Ti$_3$TaNbC$_4$N [Cm, No. 8], (010) facet / r2SCAN meta-GGA / E$_{surf}$: 1.69 J/m²